DFT results

At the r2SCAN+D3(BJ) level, a nanosheet of ScCl (R-3m, rhombohedral) (1-layer) shows an electronic DOS in a window of about ±0.2 eV centered on the Fermi energy of 1.647 states/eV per atom. At the optB88-vdW level, the α-FeSi2(001) surface (20.4 Å thick film) shows an electronic DOS in a window of about ±0.2 eV centered on the Fermi energy of 0.427 states/eV per atom. At the DFT (PBEsol) level, the Pd3AuSn2Sb6(0001) surface (R-3, rhombohedral) (11.3 Å thick film) shows an electronic DOS in a window of about ±0.2 eV centered on the Fermi energy of 0.416 states/eV per atom. At the DFT (PBEsol) level, Hf2SiAsTe2 (P-4m2, tetragonal) shows an electronic DOS in a window of about ±0.2 eV centered on the Fermi energy of 0.227 states/eV per atom.